{"formula": "Ag1 Ni1 Pt2(10-14) surface", "sg": "R-3m, rhombohedral", "case": "top layer Ag1 Ni1 Pt2, then Ag1 Ni1 Pt2", "xc": "r²SCAN", "out-of-plane displacement of outer platinum atoms (positive away from the slab centre) [angstrom]": -0.08, "out-of-plane displacement of outer nickel atoms (positive away from the slab centre) [angstrom]": -0.08, "out-of-plane displacement of outer silver atoms (positive away from the slab centre) [angstrom]": 0.24}